Computed values

Task: estimate the RPBE on r²SCAN geometries result for Ta_i in hexagonal tungsten monocarbide (space group #187) (remark: not checked against measurements; it pushes an atom of W off its site).
Answer: solution energy (against bulk Ta) 10.93 eV